Simulation summary

1. Sc4SbBi3 (P2/c, #13): r2SCAN+SOC density of states within about 0.4 eV of the Fermi level 0.199 states/eV per atom
2. HMnCl3 (P-1, #2), neutral Mn vacancy, supercell of 30 atoms: TASK (remark: not the ground state) net spin moment of the cell 23 μB, largest spin moment on one atom 4.578 μB
3. Mg2LaZn4 (I4/mmm), (100) surface, 3.5 Å film: HSE06 density of states within about 0.2 eV of the Fermi level 0.687 states/eV per atom
4. (010) AgMg5Ba6 surface (Cmmm, #65), thickness t = 9.0 Å: HSE06 calculated band gap 0.00 eV
5. Ga3RhCa (I4mm, #107): PET-OMat-S (machine-learned potential) volume 19.8 Å³ per atom
6. SnSi5C2Ge4 (P3m1, #156), neutral Ge vacancy (site 3 of 4), 36-atom supercell, referenced to the pure elements: vdW-DF3-opt1 (remark: doubtful: it includes the strain energy of another functional's geometry) formation energy 1.71 eV
7. rocksalt TiN (Fm-3m, #225): r2SCAN+SOC density of states within about 0.4 eV of the Fermi level 0.409 states/eV per atom
8. NbW2TiO8 (Cmm2, #35): r2SCAN calculated band gap 0.00 eV